Calculated properties

LiHfZr2 (Pmm2), -0.75% uniaxial strain along [001] by MACE-MPA-0 (machine-learned potential) => E_strained − E_unstrained 0.177 meV/atom, uniaxial normal stress (compression negative) -0.340 GPa
C₂CrMo (P-3m1), with the lattice vectors of MoVC₂ by PBEsol => near-Fermi-level density of states (DOS, window half-width ≈ 0.2 eV) 0.486 states/eV per atom, mean carrier speed at the Fermi energy 2.847 10⁵ m/s, direction-averaged Drude plasma frequency 3.838 eV, in-plane Drude plasma frequency 3.841 eV, intraband plasma frequency ωp (E ∥ c) 3.833 eV, product of resistivity and electron mean free path, averaged over directions 11.66 10⁻¹⁶ Ω m²
NbW (R-3m) by PBE => volume per atom 17.5 Å³ per atom
Ba₂O₆PbZr (P4/mmm) by MACE-MPA-0 (machine-learned potential) => wavenumber of the lowest-lying optical phonon at the Brillouin zone centre (negative if imaginary) -60.67 1/cm
Al₂LuO₆Sc (R3) by PBEsol => electron effective mass m* 3.11 mₑ
CuIn4 (C2/m), at 1.5 GPa by PET-MAD-S 1.6 (machine-learned potential) => volume per atom 22.0 Å³ per atom
TiSiC2 (P3m1), -1% uniaxial strain along [0001] by HSE06 => calculated electronic band gap 1.94 eV
Cl₄MgSr (Cmc2₁) by r2SCAN+D4 => electron effective mass m* 0.42 mₑ
ordered Cd₀.₅Zn₀.₅As₂ (F222) by r2SCAN => volume per atom 23.4 Å³ per atom
MnO₂ (Pnnm), +3% uniaxial strain parallel to [001] by PBEsol => maximum distance from O to its first-shell neighbors 1.885 Å, average strain perpendicular to the loading direction -0.910 %
ordered CdSe₀.₇₅S₀.₂₅ (Pm-3m), biaxial ε∥ = +2%, (001) plane by LDA => E_strained − E_unstrained 7.619 meV/atom, average in-plane stress (tensile positive) 2.733 GPa
crednerite (CuMnO₂) by PBEsol (remark: not the ground state) => shortest center-to-vertex distance in the O coordination polyhedron 1.821 Å, maximum distance from O to its first-shell neighbors 1.931 Å
O₆Pb₂SnTi (P4/mmm) by PBE => enthalpy of formation -1.82 eV atom⁻¹
ordered Zr₀.₅Ti₀.₅O₂ (P2/c), biaxial ε∥ = +1.2%, (001) plane by PBEsol => maximum distance from Zr to its first-shell neighbors 2.100 Å, εzz (z normal to the (001) plane) -1.686 %
EuCu5In (R-3m) by PBE+U => magnetic moment 1.01 μB/atom
Br₂Mg (P4₂/mnm) by PBEsol+D3(BJ)-ATM => average high-frequency dielectric constant 3.731